Calculated properties

β-Si3N4(0001) with 6.0 OH and 6.0 NH per nm², carrying the product of Mo(CO)6 → Mo(CO)5* + CO, reaction Mo(CO)5* + H2 → Mo(CO)4(H2)* + CO, cell footprint 1.50 nm², gas pressure set to 10 Pa; transition-state theory on optB88-vdW//r2SCAN+rVV10 (remark: not checked against measurements; the ligand could probably leave far faster unaided; the slab has a lower form); lg(k/s⁻¹) for the reaction starting from the adsorbed state, 250 °C 2.9